Computed values

Zr substituting for Ni at the type-A NiSi2(111)/Si(111) interface, at a coverage of 1.95 × 10¹⁴ atoms cm⁻² / DFT-HSE06 (remark: another sort of site lies lower; an idealized interface; the same calculation in r2SCAN failed its lab check) / electron Schottky barrier height: 0.27 eV / Φ_Bp: 0.88 eV
Si (110) with a MoSi2 overlayer, with Mg segregation / r²SCAN with HSE06 band edges (remark: this method failed its lab check) / Schottky barrier Φ_n: 0.46 eV / Schottky barrier Φ_p: 0.66 eV
Pb (111) deposited on baddeleyite-type HfO2 (111) / r²SCAN+rVV10 with HSE06 band edges / Schottky barrier Φ_n: 1.44 eV
Pt3Sn (111) deposited on α-cristobalite-type SiO2 (001) / r²SCAN+rVV10 with HSE06 band edges / Schottky barrier Φ_n: 4.20 eV